Calculated properties

Cd2Hg5Te7 (R3m) by PET-OMat-S (machine-learned potential) → incompressibility 34 GPa
La2AgCu (Amm2) by MACE-MPA-0 (machine-learned potential) → incompressibility 43 GPa
Ca2Al3InO8 (Pm) by PBEsol → incompressibility 146 GPa
MgCdInBi (Pmmm) by PBEsol → incompressibility 48 GPa